DFT results

Cu$_{16}$Ga$_{15}$WSe$_{24}$S$_{8}$ (P1, #1); DFT (r2SCAN); shear modulus 33 GPa; Young's modulus 86 GPa
YAg2 (I4/mmm); r2SCAN+rVV10; shear modulus 34 GPa; Young's modulus 90 GPa
AlSb; DFT (LDA); shear modulus 30 GPa; Young's modulus 77 GPa; vs observed: shear modulus 32.5 GPa (isotropic average), Young's modulus 79.4 GPa (zincblende, isotropic polycrystal average)
Ca$_{2}$Ni$_{3}$O$_{8}$ (C2/m, #12); r2SCAN+rVV10; shear modulus 60 GPa; Young's modulus 159 GPa
Zr5Sn2C3 (R-3m); DFT (r2SCAN); shear modulus 101 GPa; Young's modulus 248 GPa
olivine LiNiPO$_{4}$; r2SCAN+rVV10; shear modulus 70 GPa; Young's modulus 176 GPa
Cu$_{8}$HgMn$_{7}$O$_{16}$ (P-1, #2); r2SCAN+U; shear modulus 38 GPa; Young's modulus 104 GPa
sulvanite-type Cu$_{3}$TaSe$_{4}$; r2SCAN+rVV10; shear modulus 26 GPa; Young's modulus 64 GPa
LiBa$_{4}$B$_{3}$N$_{6}$ (Im-3m, #229); DFT (r2SCAN); shear modulus 30 GPa; Young's modulus 78 GPa
Y5Si4 (P21/c); DFT (r2SCAN); shear modulus 44 GPa; Young's modulus 111 GPa
DyBCO (Pmmm, no. 47); DFT (r2SCAN); shear modulus 66 GPa; Young's modulus 169 GPa
ScHf3N4 (Pm-3m); DFT (r2SCAN); shear modulus 185 GPa; Young's modulus 451 GPa